Computed values

* β-Si3N4 (space group P63/m), Sb on Si's site, net spin 1 μB at charge 0 and 0 μB at charge -1, in a metastable form at charge 0: HSE06 (remark: it has rearranged away from the named sites; one charge is never the lowest (negative U); such values missed their lab check) E(q = 0, Req of q = -1) − E(q = 0, Req of q = 0) 0.88 eV, dimensionless Huang–Rhys coupling constant S for the defect relaxing in charge state 0 from its charge -1 geometry 12, effective mode energy in charge state 0, one-dimensional 0/-1 configuration coordinate 66 meV, E(q = -1, Req of q = 0) − E(q = -1, Req of q = -1) 0.96 eV, dimensionless Huang–Rhys coupling constant S for the defect relaxing in charge state -1 from its charge 0 geometry 12, effective mode energy in charge state -1, one-dimensional 0/-1 configuration coordinate 74 meV
* monoclinic (P21/c) HfO2 with V on 3.12% of the cation sites and N on 1.56% of the anion sites, stress-free, one quasi-random Hf31VO63N cell: r2SCAN (remark: not checked against measurements) energy difference from the polar Pca2_1 phase, E − E(Pca2_1) -61.6 meV per formula unit
* La/Al co-doped SrTiO3 perovskite (1 La replacing Sr and 1 Al replacing Ti per 4 f.u.), minimum-energy configuration among those tried, (001) film, biaxial strain ε∥ = 0%, SG P1, apc ≤ bpc: PBEsol (remark: the same calculation in r2SCAN+rVV10 missed its lab check; for one orientation of the dopants; the cell is polar, so this may be a frozen ferroelectric's response; r2SCAN+rVV10 missed a lab check of how strain shifts anatase's soft mode; omits the quantum motion that keeps real SrTiO3 non-polar) frequency of the a-polarised soft phonon 86 1/cm, wavenumber of the soft transverse optical phonon polarised along b 97 1/cm, frequency of the soft mode polarized along c 144 1/cm, soft-mode fraction of the ionic dielectric constant along a 0.36, fractional soft-mode contribution to ε_ion along b 0.62, ratio of the soft-mode dielectric strength to the ionic permittivity along c 0.22
* alpha-Al2O3 (space group No. 167), interstitial Au (Au_i), under the most favourable growth conditions for the dopant, Δμ_Au = 0 eV relative to the elemental phase: r²SCAN with HSE06 band edges (remark: a lower state may be missing; an unsure finite-size correction; the guest may have taken a host atom's site; not checked against measurements) energy of formation for net charge +5 with the electron chemical potential at the VBM -0.38 eV, energy of formation for net charge +4 with the electron chemical potential at the VBM 0.25 eV, energy of formation for net charge +3 with the electron chemical potential at the VBM 1.63 eV
* CH3CNCH2(a) → CH2CNCH2(a) + H(a) on NiSi(111)-Ni/Si: RPBE//rev-vdW-DF2 (remark: not checked against measurements; the surface itself rearranges) ΔE of reaction with adsorbates at infinite separation -0.06 eV
* wurtzite Al0.67Sc0.33N co-doped with Zn (8.33% of cation sites) and Si (8.33% of cation sites), cell and ions relaxed to zero stress, single Al24Sc16Si4Zn4N48 SQS cell: PBEsol piezoelectrically stiffened longitudinal sound velocity along the c axis 8.12 km/s
* adatom of tungsten on (110)-oriented b.c.c. tungsten, unreconstructed surface: RPBE (remark: not checked against measurements) energy of formation relative to the bulk 1.13 eV
* gas-phase reaction SnMe3(iBu) → SnHMe3 + Me2C=CH2: CCSD(T)//PBE0-D3(BJ) (remark: not checked against measurements) Δ‡H at 298 K (one step) 299.3 kJ/mol
* additional O atom in a-Mo2C, mean over cells, most stable site half filled in equilibrium with ideal triplet O2 gas: PBEsol on rescaled r²SCAN geometries (remark: not checked against measurements; a learned potential made the glass) log₁₀(p/bar) of the gas at 25 °C -78.2, log₁₀(p/bar) of the gas at 100 °C -60.5, log₁₀(p/bar) of the gas at 400 °C -29.3
* formation of SiH2ClSiCl3 from SiCl4 and SiH2 via gas-phase insertion: transition-state theory with Eckart tunneling on PW6B95-D3(BJ)//ωB97X-D3(BJ) (remark: the same calculation in ωB97M-V missed its lab check on rates; overstated, as the saddle lies below the reactants; may be far slower at low pressure) log₁₀[k∞(100 °C)/(cm³ molec⁻¹ s⁻¹)] -11.2, log₁₀[k∞(200 °C)/(cm³ molec⁻¹ s⁻¹)] -11.6, log₁₀[k∞(300 °C)/(cm³ molec⁻¹ s⁻¹)] -11.9, log₁₀[k∞(400 °C)/(cm³ molec⁻¹ s⁻¹)] -12.0
* SiF2I2(ads) → SiFI2(ads) + F(ads) on Si-terminated NiSi2(111): RPBE//rev-vdW-DF2 (remark: only an estimate, as no saddle converged) transition-state energy referenced to the vapour-phase reactant 1.01 eV
* Cl-capped silicon (100)-(2×1) surface, one Cl on each atom of the dimers, reaction Cl* + GeH4 → H* + GeH3Cl, lateral cell area: 1.18 nm²: r²SCAN+rVV10 Ge–Cl separation at the saddle point for the bond that forms 2.59 Å, H–Si separation at the saddle point for the bond that forms 1.59 Å, Cl–Si separation at the saddle point for the bond that breaks 2.47 Å, Ge–H separation at the saddle point for the bond that breaks 1.84 Å, lower limit on the imaginary-mode wavenumber at the TS 296 1/cm, zero-point vibrational energy (ZPVE) correction to the transition-state energy vs separated reactants 0.02 eV
* substitutional O on the Bi site in freestanding BiOCl monolayer: HSE06 (remark: such values missed their lab check) (0/-1) thermodynamic transition level above the valence band edge 0.80 eV, (0/-1) thermodynamic transition level below the conduction band edge 2.97 eV, absolute (0/-1) transition level (vacuum level = 0) -7.38 eV, (-1/-2) thermodynamic transition level above the valence band edge 2.39 eV, (-1/-2) thermodynamic transition level below the conduction band edge 1.38 eV, absolute (-1/-2) transition level (vacuum level = 0) -5.79 eV
* 2H-MoSe2 (P63/mmc) with N on 2.08% of the Se sites (6.7×10²⁰ cm⁻³), bulk layered crystal, periodic array of neutral dopants, at the undoped r2SCAN+rVV10 lattice, no spin-orbit coupling: TASK on r²SCAN+rVV10 geometries (remark: not checked against measurements; its carriers are neither clearly free nor bound; the valence band edge is ill-defined) calculated mean energy of the in-gap dopant band (minority spin, VBM = 0) 0.12 eV, calculated lower edge of the minority-spin impurity band in the gap relative to the VBM 0.02 eV, calculated energy above Ev of the top of the minority-spin impurity band in the band gap 0.27 eV, occupied fraction of the minority-spin impurity band in the gap 20 %, N contribution to the minority-spin impurity band in the band gap 12 %, percentage of the dopant-induced minority-spin band in the gap residing on the atoms next to nitrogen 17 %
* gas-phase ion-pair formation e⁻ + CuCl(CNMe) → CuCl⁻ + CNMe⁺ + e⁻, CNMe: methyl isocyanide: B2GP-PLYP-D3(BJ)//ωB97X-D3(BJ) (remark: not checked against measurements) thermochemical threshold at 0 K 12.36 eV
* gas-phase reaction BCl3(thf) → BCl3 + THF, thf: tetrahydrofuran: a collision-limit estimate on PBE0-D3(BJ) (remark: not checked against measurements; at the collision or kT/h limit) log10 of an upper bound on the high-pressure rate constant in s⁻¹ at 400 °C 13.1